Calculated properties

Within Stillinger-Weber (force field), Hg4Se3S (space group P-43m) is found to have an E_mix (ref. HgSe and HgS, both F-43m) of 2.590 meV per atom.
Within AM05, Hg4SeS3 (space group P-43m) (remark: doubtful: it includes the strain energy of another functional's geometry) is found to have an E_mix (ref. HgSe and HgS, both F-43m) of 4.030 meV per atom.
Hg2SeS (space group P-4m2) was studied in HSE06 (remark: doubtful: it includes the strain energy of another functional's geometry), where its E_mix (ref. HgSe and HgS, both F-43m) equals 9.230 meV per atom.